Computed values

formula, symmetry, case, theory, remark, result
free-standing 2H-MoTe₂ monolayer with an adsorbed Au atom, -, -, DFT-HSE06, "such sites, shapes and spins missed their lab check", height of gold above the surface atomic plane of the 2D layer (charge state 0) 2.10 angstrom; QB(Au) at q = 0 -0.20 e; total magnetic moment (spin only) in charge state -1 0.0 μB; d(Au–Te) to the nearest neighbour at q = -1 2.98 angstrom; height of gold above the surface atomic plane of the 2D layer (charge state -1) 2.20 angstrom; QB(Au) at q = -1 -0.46 e
amorphous Ta2O5 with 4.7 OH per nm², -, "reaction O-H* + HfCl4 → O-HfCl3* + HCl at a full inhibitor layer of bis(dimethylamino)dimethylsilane (bound by SiMe2(NMe2)2 + H* → SiC4H12N* + C2H7N; 3.1 per nm²), less one molecule per cell,, 1.27 nm² cell, gas at 10 Pa", transition-state theory on r2SCAN+rVV10, not checked against measurements; one patch of a glass that a learned potential made; other bonds change too; the slab has a lower form; with estimated vibrations, "log10 of the net turnover frequency in s⁻¹ at 150 °C, neglecting competing reactions 3.0; log10 of the net turnover frequency in s⁻¹ at 250 °C, neglecting competing reactions 2.3; log10 of the net turnover frequency in s⁻¹ at 350 °C, neglecting competing reactions 1.8"
bare amorphous HfO2, -, "MoOCl4 adsorbed, 1.19 nm² cell", optB88-vdW//r2SCAN+rVV10, not checked against measurements; one patch of a glass that a learned potential made; the adsorbed molecule has a nearly broken bond, energy change on adsorption of the intact molecule (negative if bound) -2.60 eV
an O vacancy with added H near the interface of amorphous HfO2 on amorphous In2O3, -, 5.4 Å into the amorphous HfO2 from interface 1, DFT-HSE06, one site in one model; shallow levels aren't counted; the passivant doesn't stay bonded at the defect; includes a wider rearrangement of the stack, only stable charge state within the gap of amorphous In₂O₃ 3 e
an isolated pair of neutral Be and Ca atoms, -, "lowest electronic state found, spin-unrestricted", scalar-relativistic r2SCAN, -, mean-square total spin ⟨S²⟩ at a distance of 0.7 Å 2.01; mean-square total spin ⟨S²⟩ at a distance of 0.8 Å 2.01; mean-square total spin ⟨S²⟩ at a distance of 0.9 Å 2.02; mean-square total spin ⟨S²⟩ at a distance of 1 Å 2.03; mean-square total spin ⟨S²⟩ at a distance of 1.1 Å 2.04; mean-square total spin ⟨S²⟩ at a distance of 1.2 Å 2.07
the reaction Ru(dmbd)(CO)3* → Ru(CH3C(CH)C(CH2)CH3)(CO)3* + H* on Ru/Si-terminated CsCl-type RuSi(110) precovered with 1.2 dmbd per nm², -, "1.7 nm² cell, dmbd: 2,3-dimethylbutadiene", harmonic transition-state theory on RPBE//rev-vdW-DF2, "may be too fast, as any rise to the separated fragments isn't counted; the reactant is unbound in this method, so this means little", "200 °C forward rate constant, log10(k/s⁻¹) -4.3; 300 °C forward rate constant, log10(k/s⁻¹) -1.3; 400 °C forward rate constant, log10(k/s⁻¹) 0.8"
CoSi₂, "Fm-3m, #225", "fluorite-type structure, under a constant hydrostatic tension of 2 GPa, in tension along [111], other stresses relaxed, stress and strain counted from the hydrostatic state", RPBE, past the first instability in r2SCAN, true tensile stress σ at ε = 25% 27.7 GPa; true tensile stress σ at ε = 27.5% 28.9 GPa; true tensile stress σ at ε = 30% 29.6 GPa; true tensile stress σ at ε = 32.5% 29.6 GPa; true tensile stress σ at ε = 35% 29.1 GPa; true tensile stress σ at ε = 37.5% 27.7 GPa
O_i in a-In-Ga-Zn-O (In:Ga:Zn = 3:1:2), -, "at a site where it rests at charge 0 as a peroxide ion, with O bonded to Zn at 2.02 Å, and O bonded to Zn at 1.93 Å, Ga at 1.98 Å, In at 2.39 Å", HISS, "a learned potential made the glass; not checked against measurements, and a related check on crystals missed; a single hole may be bound too weakly; one site in one model", effective electron correlation energy (U) -0.51 eV
parallel-plate capacitor of wurtzite-type AlN(0001) with both Pt(111) plates grounded, -, "12 cation planes thick, fcc Pt strained to fit the film, abrupt single-domain model", PBEsol on r2SCAN+rVV10 geometries, not checked against measurements; an electrode reconstructed, normal component of the electric field within the film (negative if directed against the polarisation) -0.2 MV/cm
clean TiN(100) surface, -, "WF6 adsorbed, 1.16 nm² cell", r2SCAN+rVV10, -, Δμ per cell on adsorption (positive for positive end outward) -1.33 e Å; adsorption-induced work function change 2.04 eV; ZPVE contribution to the adsorption energy 0.03 eV; entropy of adsorption in the harmonic approximation at 250 °C and 1 bar -194 J/(mol K)
the (21-34) twin boundary in WC-type TaN, -, -, DFT-r2SCAN, not checked against measurements; a lower structure may exist, γGB 3.209 J/m2; boundary excess volume Vxs per unit area 0.61 angstrom
"(010) surface of fluorinated β-Ga₂O₃, 11.6 F atoms/nm²", -, "ligand transfer F* + CCl4 → Cl* + CFCl3, which hands Cl to a top Ga atom (originally bonded to 3 F and 2 O), 1.37 nm² cell", RPBE//r2SCAN+rVV10, "not checked against measurements; the surface is metastable, as it has a lower form", "ΔE_ads before reaction (negative if bound) 0.55 eV; reaction energy with products still adsorbed, relative to the separated reactants 0.56 eV"